Calculated properties

cubic diamond (C), point defect O_C, charge -2
functional: DFT-HSE06
remark: from a small supercell, whose images affect the defect strongly
distance from O to C (the 2 nearest C): 1.36 Å
stretching force constant between O and C (the 2 nearest C): 25.8 eV/Å²
distance from O to C (the 3rd to 4th nearest C): 2.11 Å
stretching force constant between O and C (the 3rd to 4th nearest C): 11.4 eV/Å²